Computed values

Compound & Space group & Theory & Crystallographic density D$_{x}$ [g/cm3] & Mean NN distance [Å] & a-axis lattice constant [Å] & Mean bond length between the Yb site and its 8 nearest neighbours [Å] & expt. \\
\hline
YbAu2In & Fm-3m & PBEsol & 14.22 & 2.957 & 6.829 & 2.957 & a = 6.86 Å (Heusler type, 298 K, cubic cell doubled relative to CsCl cell) \\